Simulation summary

According to DFT (r2SCAN), Ir3PtGe4 (Pm) has a N(E_F) with SOC of 0.32 per eV per atom.
At the DFT (r2SCAN) level, Y2NiPtC (P4/mmm) shows a N(E_F) with SOC of 0.48 per eV per atom and a cohesion energy calculated with SO coupling of 5.82 eV atom⁻¹.
At the DFT (r2SCAN) level, Sc2Ti2Sn2N (I4/mmm) shows a N(E_F) with SOC of 0.69 per eV per atom.
According to DFT (r2SCAN), Ta5Pd (Cmmm) has a N(E_F) with SOC of 0.87 per eV per atom.
According to DFT (r2SCAN), TiV5Sn2 (P-4m2) has a N(E_F) with SOC of 0.54 per eV per atom.
At the r²SCAN+rVV10 level, Ba3Ca2Bi4 (C2/m) shows a N(E_F) with SOC of 0.27 per eV per atom.
According to DFT (r2SCAN), Hf8C5 (R-3m) has a N(E_F) with SOC of 0.31 per eV per atom and a cohesion energy calculated with SO coupling of 7.50 eV atom⁻¹.
At the DFT (r2SCAN) level, Ca3Sc2HfAs6 (C2/m) shows a N(E_F) with SOC of 0.36 per eV per atom.
At the DFT (r2SCAN) level, TaV3Ru6 (P21/m) shows a N(E_F) with SOC of 0.55 per eV per atom and a cohesion energy calculated with SO coupling of 6.09 eV atom⁻¹.
At the DFT (r2SCAN) level, HfZr2Fe (C2/m) shows a N(E_F) with SOC of 0.90 per eV per atom and a cohesion energy calculated with SO coupling of 5.45 eV atom⁻¹.
At the DFT (r2SCAN) level, NbIrP (P-62m) shows a N(E_F) with SOC of 0.59 per eV per atom and a cohesion energy calculated with SO coupling of 6.19 eV atom⁻¹.
At the DFT (r2SCAN) level, Pt14AgSb (Cmmm) shows a N(E_F) with SOC of 0.89 per eV per atom.
At the DFT (r2SCAN) level, Co2HfGe (Fm-3m) shows a N(E_F) with SOC of 0.17 per eV per atom.
According to DFT (r2SCAN), FeRh6Ir (P4/mmm) has a N(E_F) with SOC of 0.86 per eV per atom and a cohesion energy calculated with SO coupling of 5.38 eV atom⁻¹.
At the r²SCAN+rVV10 level, Ag2TeSe (P1) shows a N(E_F) with SOC of 0.53 per eV per atom.
At the DFT (r2SCAN) level, La2Ir3ZnP4 (P-4m2) shows a N(E_F) with SOC of 0.33 per eV per atom and a cohesion energy calculated with SO coupling of 5.23 eV atom⁻¹.
According to DFT (r2SCAN), NiPtCu6 (P4/mmm) has a N(E_F) with SOC of 0.49 per eV per atom and a cohesion energy calculated with SO coupling of 4.19 eV atom⁻¹.
At the DFT (r2SCAN) level, Ca2ScHfO6 (P21/c) shows a N(E_F) with SOC of 0.74 per eV per atom and a cohesion energy calculated with SO coupling of 6.45 eV atom⁻¹.
At the r²SCAN+rVV10 level, V5Te8 (P-3m1) shows a N(E_F) with SOC of 0.71 per eV per atom.
At the DFT (r2SCAN) level, La2Pd2SbAs (P-6m2) shows a N(E_F) with SOC of 0.19 per eV per atom.
At the DFT (r2SCAN) level, TaRu2Zn (Fm-3m) shows a N(E_F) with SOC of 0.85 per eV per atom and a cohesion energy calculated with SO coupling of 5.70 eV atom⁻¹.
At the DFT (r2SCAN) level, Hf5In3B (P63/mcm) shows a N(E_F) with SOC of 0.49 per eV per atom.
At the DFT (r2SCAN) level, NiRh5Pt4 (P4/mmm) shows a N(E_F) with SOC of 1.38 per eV per atom and a cohesion energy calculated with SO coupling of 5.16 eV atom⁻¹.
According to DFT (r2SCAN), Y2Pt4SnSi3 (P-4m2) has a N(E_F) with SOC of 0.50 per eV per atom.
At the DFT (r2SCAN) level, Th3B2C3 (P2/m) shows a N(E_F) with SOC of 0.27 per eV per atom.
At the DFT (r2SCAN) level, EuIn2Sn (P4/mmm) shows a N(E_F) with SOC of 0.62 per eV per atom.
At the DFT (r2SCAN) level, Sc2Ir12P7 (P-6) shows a N(E_F) with SOC of 0.43 per eV per atom and a cohesion energy calculated with SO coupling of 5.81 eV atom⁻¹.
At the r²SCAN+rVV10 level, Ba2Pd2Bi3 (Cmcm) shows a N(E_F) with SOC of 0.42 per eV per atom.
According to r²SCAN+rVV10, AuSbPo (C2/c) has a N(E_F) with SOC of 0.16 per eV per atom.
According to DFT (r2SCAN), AuCu3-type YbTl3 has a N(E_F) with SOC of 0.79 per eV per atom.
At the DFT (r2SCAN) level, HfTi2P (Cmcm) shows a N(E_F) with SOC of 0.72 per eV per atom and a cohesion energy calculated with SO coupling of 5.62 eV atom⁻¹.
At the DFT (r2SCAN) level, Ta6GaAl (R-3) shows a N(E_F) with SOC of 1.03 per eV per atom.